Q: What does TPSSh give for Mg2AgAlS4 (space group I-42m)?
A: The calculated band gap is 3.27 eV.

Q: What does optB88-vdW give for BaTiAsPS8 (space group P3) (remark: doubtful: it includes the strain energy of another functional's geometry)?
A: The energy of mixing from BaTiP2S8 and BaTiAs2S8 in the P-3 structure is 1.586 meV/atom.

Q: What does SCAN give for Ag2GeS2Te (space group Cmc21) (sheared by +1.5% between the [010] and [001] axes)?
A: The calculated smallest direct gap is 0.681 eV.

Task: estimate the LDA (VWN) result for Hg4SiGe3Te4 (space group P3m1) (remark: doubtful).
Answer: density of states within about 0.4 eV of the Fermi level 0.199 states/eV per atom

Task: estimate the DFT-LDA result for Zr3Sn (space group P63/mmc).
Answer: density of states within about 0.2 eV of the Fermi level 0.817 states/eV per atom

Q: What does GGA-PBEsol give for Al3AsSb2 (space group I-4m2) (-3% uniaxial strain along [001])?
A: The lowest optical phonon at the zone centre (negative if imaginary) is 57.82 cm⁻¹, the mean lattice thermal conductivity at 300 K is 26.88 W/(m K), the lattice thermal conductivity across the c axis at 300 K is 30.00 W/(m K) and the mean lattice thermal conductivity at 300 K with a single isotope of each element is 27.32 W/(m K).

Task: estimate the GGA-PBEsol result for LiHfCu4 (space group F-43m).
Answer: Poisson's ratio (Hill average) 0.302, longitudinal speed of sound in a polycrystal 4.792 km/s, transverse speed of sound in a polycrystal 2.551 km/s and elastic Debye temperature 357.4 K

Task: estimate the PET-OMAD-S (machine-learned potential) result for Mg3MoP4 (space group Pmn21) (uniaxial [100] strain of -1%).
Answer: lowest optical phonon at the zone centre (negative if imaginary) 47.35 cm⁻¹

Task: estimate the HSE result for Pb2SSe (space group I-42d) (remark: doubtful).
Answer: mean electron effective mass 0.47 electron masses

Task: estimate the HSE result for W2SeS2Te (space group Cm) (uniaxial [001] strain of +1%).
Answer: calculated band gap 0.81 eV

Task: estimate the MACE-MPA-0 (machine-learned potential) result for Ca2HgSi (space group Fm-3m).
Answer: formation energy -0.48 eV per atom

Q: What does MACE-MPA-0 (machine-learned potential) give for MgCd2ZnTe4 (space group R3m)?
A: The formation energy is -0.58 eV per atom.